Computed values

We ran r2SCAN+SOC on the (11-20) surface of TaMoN (R3m) (7.4 Å film) (remark: doubtful: it includes the strain energy of another functional's geometry) and found that its surface energy is 2.84 J m-2.
We ran r2SCAN+D3(BJ)-ATM on the (110) surface of Lu2ZrO5 (Cmcm) (7.6 Å film) and found that its surface energy is 1.05 J m-2.
When the (110) surface plane of tetragonal ordered W0.625Mo0.375 (P4/mmm) (8.9 Å thick) is calculated with DFT-HSE06 (remark: doubtful: it includes the strain energy of another functional's geometry), the surface energy is 3.62 J m-2.
When the (010) surface of Co2PdNi3 (C2/m) (11.4 Å film) is calculated with EAM (force field), the surface energy is 2.07 J m-2.